{"formula": "Al", "sg": "Fm-3m", "case": "brittle cleavage on a (111) plane containing an interstitial nitrogen layer, N areal density 3.63 nm⁻², i.e. 1 per 4 in-plane primitive cells, uncharged cell, interlayer spacing 2.30 Å at the cut", "xc": "r2SCAN+rVV10 on r2SCAN geometries", "remark": "not checked against measurements", "change in the rigid work of separation per N atom (from the pure crystal's) [eV]": -0.28, "peak traction (in rigid separation, estimated at r2SCAN's peak opening) [GPa]": 14.9, "relative change in the peak traction (from the pure crystal's, estimated at r2SCAN's peak opening) [%]": 6.2}
{"formula": "AlN", "sg": "P63mc", "case": "cleavage through a sheet of interstitial N in the (10-10) plane, wurtzite structure, 1.62 N per nm² or 1 per 4 primitive cells of the plane, neutral cell, cut between atomic planes 1.79 Å apart, with Al and N outermost on both sides", "xc": "r2SCAN+rVV10 on r2SCAN geometries", "remark": "not checked against measurements", "change in the rigid work of separation per N atom (from the pure crystal's) [eV]": -0.03, "peak traction (in rigid separation, estimated at r2SCAN's peak opening) [GPa]": 45.6, "relative change in the peak traction (from the pure crystal's, estimated at r2SCAN's peak opening) [%]": 0.6}